Calculated properties

amorphous oxide of Ga and Zn in the atomic ratio 2:1, O atom (bonded to 2 Ga and 1 Zn at 1.82 to 1.94 Å) (the lower in coupling of 2 such), melt-quench model no. 3, without defects
functional: DFT-r2SCAN
remark: such values missed their lab check; a learned potential made the glass
¹⁷O QCC (C_Q): 3.87 MHz
electric field gradient asymmetry parameter: 0.56

β-Si$_3$N$_4$(0001) slab capped with 6.0 NH$_2$/nm² and 6.0 NH/nm², etch step (*N)2(*NH)Si(SH) + HF(g) → (*N)2SiF(SH) + *NH2 (HF breaking the Si-N back bond (to *NH)), simulation box with 1.50 nm² in-plane area
functional: r²SCAN+rVV10
remark: the path runs on past a lower adduct
calculated E$_{gap}$ (thin slab, incl. surface states, products adsorbed): 3.95 eV

an intermediate of the gas-phase ligand exchange Ru(acac)2(CO)2 + BH3 → RuH(acac)(CO)2 + BH2OC(CH3)(CHC(CH3)(O)), singlet, with both the old and the new bonds; acac: acetylacetonate
functional: ωB97X-D3(BJ)
B–O distance (bond formed in the reaction): 1.48 Å
Mayer bond order of the new B–O bond made by the reaction: 0.86

H adsorbed on clean GaAs(110), coverage 5.9 nm⁻², reaction 1/2 H2(g) → H(surface), periodic surface cell, 1.35 nm² in area
functional: RPBE//r²SCAN+rVV10
remark: r2SCAN+rVV10 missed its lab check on metals
mean reaction energy between zero coverage and this coverage: 0.04 eV
incremental reaction energy, averaged from 4.4 per nm² up to this coverage: 0.05 eV

gaseous AlH2(NiPr2), name: (diisopropylamido)dihydridoaluminium
functional: CCSD(T)//ωB97X-D3(BJ)
remark: not checked against measurements; the ion is at best metastable
adiabatic electron affinity EA_ad: -0.02 eV
anion VDE: 0.63 eV

the aqueous cleavage of the In-O bond of In(OH)F(H2O)-OIn(OH)2(H2O) (a cluster model of In2O3) by HCl, 3 further explicit waters, etchant at 1 mol/L, its parts already together, a path on which the metal first binds the new group
functional: ωB97M-V/SMD//B3LYP-D4
remark: this method missed its lab check; the metal has fewer neighbors than in many solids, so may react far more easily than its film; the metal may hold too few waters; ωB97M-V's barriers on metals are below measured ones; forms with a further bridge, which can be much lower, were left out
gas-phase electronic energy component of the Gibbs free energy of activation at 25 °C: 22.5 kJ/mol
continuum solvation contribution to ΔG‡ at 25 °C: 14.0 kJ/mol
ΔZPE‡ at 25 °C: 0.1 kJ/mol
thermal enthalpy term in the activation free energy at 25 °C: -3.9 kJ/mol
entropy correction (-TΔS) to the Gibbs activation energy at 25 °C: 7.2 kJ/mol

ScAl (Pm-3m), suspended 1.01 nm diameter [110]-oriented nanowire, 20-atom Al$_{10}$Sc$_{10}$ repeat unit, axial transport at 300 K
functional: RPBE on rescaled r²SCAN geometries
remark: not checked against measurements; very sensitive to the Fermi level
ballistic electrical conductance for a chemical potential shift of -0.2 eV: 2.28 G₀
ballistic electrical conductance for a chemical potential shift of -0.1 eV: 2.88 G₀
ballistic electrical conductance for a chemical potential shift of +0.1 eV: 2.96 G₀
ballistic electrical conductance for a chemical potential shift of +0.2 eV: 3.38 G₀

4H-silicon carbide, complex formed by C on the Si site and a S atom occupying a C lattice site, 4H polytype, charge +1, Cs symmetry, atom: the defect's C, with 3 C as neighbours
functional: DFT-r2SCAN
single-atom spring constant k$_{max}$ along the stiffest direction with all other atoms clamped: 27.1 eV/Å²
on-site force constant along the intermediate principal axis (all other atoms fixed): 25.8 eV/Å²
self-force constant along the softest principal axis with the rest of the lattice frozen: 9.94 eV/Å²